Compound & Symmetry & Theory & Remark & Result \\
\hline
Y$_{4}$SnGe$_{2}$ & I$\bar{4}$2d & r2SCAN & - & absorptive part of the interband relative permittivity at 3 eV 11; absorptive part of the interband relative permittivity at 5 eV 7.8 \\
RhZnAl$_{3}$ & P2$_{1}$/c & r2SCAN & - & solar absorptance at zero transmittance 45 %; visible light transmittance of a 10 nm film 13 %; width of the hyperbolic region 0.00 eV; mean imaginary part of the interband dielectric function from 800 to 2500 nm 24 \\
AuBi & P63/mmc & r²SCAN+rVV10 & - & λ$_{dip}$ (reflectance) 480 nm; R$_{min}$ at the reflectivity dip 49 % \\
LiMg(NH3)2(BH4)3 & P63/m & r²SCAN with spin–orbit coupling & - & spin splitting of the valence band 0.00 meV; linear spin-splitting coefficient for holes 0.00 eV Å; CB spin splitting 0.00 meV; spin-splitting coefficient α for conduction electrons 0.00 eV Å \\
Ba2CuSi2O7 & C2/c & r²SCAN+U & - & largest local spin moment inside an integration sphere 0.73 Bohr magnetons \\
Zn$_{3}$SnS$_{2}$F$_{6}$ & P$\bar{3}$m1 & r2SCAN & - & average Bader volume per Zn atom 11.9 Å³; average Bader volume per Sn atom 9.4 Å³; average Bader volume per S atom 26.3 Å³; average Bader volume per F atom 13.9 Å³ \\
Sc$_{4}$Rh$_{2}$PdSn & R$\bar{3}$m & r2SCAN & - & formation energy -0.86 eV/atom \\
SrMgAuGe$_{2}$ & I$\bar{4}$m2 & r2SCAN & - & calculated E$_{g}$ 0.00 eV \\
Sr$_{2}$NiPdGa$_{4}$ & Amm2 & r2SCAN & - & average Bader volume per Sr atom 19.9 Å³; average Bader volume per Ni atom 17.1 Å³; average Bader volume per Pd atom 22.9 Å³; average Bader volume per Ga atom 22.0 Å³ \\
Rb$_{2}$Cu$_{2}$CrS$_{4}$ & P4$_{2}$/mcm & r2SCAN & - & S 3p PDOS per atom integrated over occupied states 4.9; occupied S 3p band center relative to the valence band maximum -3.71 eV \\
Y$_{6}$RuO$_{12}$ & R$\bar{3}$ & r2SCAN & - & stiffness matrix element C$_{15}$ 7.7 GPa \\
Y8PdTe4Se3 & R-3m & r²SCAN+rVV10 & metallic, and in good metals electrons carry most of the heat & K/G 1.80; longitudinal speed of sound 4.41 km s⁻¹; sound velocity v$_{T}$ (shear mode) 2.49 km s⁻¹; v$_{m}$ 2.77 km s⁻¹; Θ$_{D}$ 276 K; minimum lattice thermal conductivity 0.59 W m-1 K-1 \\